Computed values

Cu (space group Fm-3m), adsorbed atomic S on the (111) surface, unreconstructed, with the A step (close-packed, with a square microfacet), on the vicinal (557) surface with terraces 12.4 Å wide, one S per 7.6 Å of step, with S at the step, bonded to 2 Cu of the step's edge, 2 Cu of the step's foot and 1 Cu of the terrace / DFT (PBEsol) / height h above the ideal (unrelaxed) step edge -0.15 Å / lateral position relative to the bulk-terminated step edge (lower-terrace side positive) 1.80 Å / nearest S–Cu separation 2.27 Å
MoO₂Cl₂* dissociation to MoOCl₂* + O* on O/Mo(110) with an initial coverage of 6.2 O atoms/nm², slab cell with a surface area of 1.12 nm² / harmonic transition-state theory on r2SCAN+rVV10//rev-vdW-DF2 (remark: the same calculation in rev-vdW-DF2 missed its lab check on clean surfaces' barriers; the layer rearranges into a higher form than its reference, and a lower one may exist) / log10(reaction probability per collision from the gas) at 300 °C, site blocking by the layer ignored 0.0
an interstitial H2 molecule in amorphous In-Ga-Zn oxide (In:Ga:Zn = 2:1:3) / HSE06 hybrid DFT (remark: a learned potential made the glass; not checked against measurements) / SD of min. single-hop barrier over void-adjacent sites (H₂ → metal-bound H + OH, charge 0) 0.18 eV / spread (1σ) over sites adjacent to voids in the lowest barrier for an elementary H₂ diffusion step at charge 0 0.37 eV
columbium (space group Im-3m), free-standing (110) nanofilm (thickness 3.05 nm), 13 monolayers, 300 K, transport along [1-1-1] / PBEsol on rescaled r2SCAN geometries (remark: not checked against measurements) / conductance per unit width in the ballistic limit 58.7 G₀/nm / ballistic conductance per unit cross-sectional area 1.51 ×10¹⁵ S/m² / specific ballistic conductance (G/A) divided by its bulk value 0.785 / conductivity ratio σ/σ_bulk assuming equal, constant relaxation times 0.659
a-Si₃N₄ with 4.3 NH₂/nm² and 4.3 NH/nm², bis(ethylcyclopentadienyl)ruthenium adsorbed on a full inhibitor layer of dichlorodimethylsilane (bound by SiMe2Cl2 + H* → SiC2H6Cl* + HCl; 2.6 per nm²), less one molecule per cell,, 1.16 nm² supercell, gas pressure 10 Pa / transition-state theory on rev-vdW-DF2//r2SCAN+rVV10 (remark: not checked against measurements; one patch of a glass that a learned potential made; the slab has a lower form; with estimated vibrations) / log10 of the equilibrium fractional coverage by the intact molecule at 250 °C, ignoring reactions -7.3
(-111)-oriented monoclinic HfO₂ after surface hydroxylation (2.3 × 10¹⁴ terminal and 2.3 × 10¹⁴ bridging OH groups/cm²), surface Hf atom (bonded to 6 O, and to Cl of the adsorbate; 1.6 Å below the adsorbate-free surface's top heavy atom) beside the adsorbed product of the step O-H* + HfCp2Cl2 → O-Hf(C5H5)2Cl* + HCl, adsorption density 0.76 nm⁻² / r2SCAN+rVV10 (remark: the product may have lower forms) / shortest Hf–O bond 2.05 Å / longest Hf–O bond length 2.24 Å / Hf–Cl bond length to the adsorbate 2.77 Å
the reaction CN* → C* + N* on Ru(10-11) / rev-vdW-DF2 (remark: not checked against measurements) / ΔE_r (each adsorbed species calculated separately) -0.94 eV
C₂H₅/IrAl(110), Al/Ir-terminated surface, slab cell with a surface area of 1.02 nm² / r2SCAN+rVV10//rev-vdW-DF2 (remark: not checked against measurements; a forced packing, past saturation) / E_f per adsorbate at 9.8 nm⁻² (average, referenced to CH₄(g) and H₂(g)) 2.07 eV
α-aluminium oxide, carbon-vacancy pair (C_{Al}–v_{O}), charge +1, atom: Al with 5 O at 1.81 to 1.94 Å, 2.0 Å from the defect / HSE06 ΔSCF on r2SCAN geometries (remark: such values missed their lab check, which had only other elements) / Al 2p core-level shift relative to the perfect crystal 0.83 eV
gallium monoarsenide (space group P6₃mc), T2 (I3) stacking fault on (0001) / r2SCAN meta-GGA (remark: not checked against measurements) / fault energy per unit area -57.2 mJ/m² / unrelaxed fault energy -55.2 mJ/m²
gallium mononitride, copper substitutional on gallium, minimum-energy configuration at every charge state / DD-r2SCAN (remark: not checked against measurements) / trace of the relaxation volume tensor for q = -1, E_F at the VBM 1.6 Å³ / relaxation volume for q = -1, E_F at the CBM -4.4 Å³ / ∂E^f/∂ε_biax, (001) plane, tensile ε > 0, q = -1, E_F = VBM -37 meV/% / strain sensitivity of the charged-state formation energy at the VBM, q = -1, uniaxial tensile stress along [100], signed per unit tensile strain -12 meV/%
hydroxylated monoclinic ZrO₂(-111) with 4.5 bridging OH nm⁻², tricarbonyl(trimethylenemethane)ruthenium adsorbed on a full inhibitor layer of (dimethylamino)trimethylsilane (bound by SiMe3(NMe2) + H* → SiC3H9* + C2H7N; 3.0 per nm²), in-plane cell area 1.33 nm² / ωB97M-V//r2SCAN+rVV10 (remark: not checked against measurements) / energy of molecular adsorption, with negative values meaning bound -0.50 eV
In-Ga-O in the amorphous phase (In:Ga at. ratio 1:5), O atom (bonded to 3 Ga; 3.27 Å from the defect) at interstitial H (charge +1; as a hydroxyl; nearest metals Ga at 2.4 Å, Ga at 2.6 Å, In at 2.7 Å, Ga at 2.9 Å and Ga at 3.6 Å) / r2SCAN meta-GGA (remark: not checked against measurements; a learned potential made the glass; without the cell's charged background, about 0.2 eV higher per unit of positive charge; with the core hole its sign may differ) / initial-state O 1s core-level shift (CLS) from the mean O binding energy in the defect-free film 0.45 eV / initial-state chemical shift of the O 1s XPS binding energy from the same atom's defect-free value 0.12 eV
silicon (100)-(2×1) with a single fluorine on each dimer atom, etch step (*Si)2(*SiF)SiF + HF(g) → (*Si)2SiF2 + *SiHF (HF breaking the Si-Si dimer bond), 1.18 nm² slab cell / r2SCAN+rVV10 / Si-F separation at the saddle point (bond formed in the reaction) 1.95 Å / Si-H separation at the saddle point (bond formed in the reaction) 2.10 Å / interatomic F-H distance in the activated complex (bond cleaved by the reaction) 1.00 Å / Si-Si distance at the transition state, a bond that the reaction breaks 2.96 Å / lower bound on the imaginary frequency of the transition state 389 cm^-1
wurtzite-type Ga₀.₇₅Sc₀.₂₅N with indium substituted on 12.5% of the cation sites, zero external stress, random alloy modelled by one Ga₃₀Sc₁₂In₆N₄₈ SQS / r2SCAN+rVV10 (remark: the same calculation in HSE06 missed its lab check) / calculated E_g (counting any defect levels) 2.41 eV
Al1 Cu1 (space group C2/m), off-center Cl on the Al site, Al(2d) site, cell angle β = 125° / RPBE (remark: not checked against measurements) / E_f − E_f,min for Cl sites, Cu-rich limit bounded by zero native defect formation energy 0.42 eV / E_f − E_f,min for Cl sites, Al-rich limit bounded by zero native defect formation energy 1.08 eV / formation energy above that of the most favorable Cl site, for chemical potentials at the middle of their allowed range 0.68 eV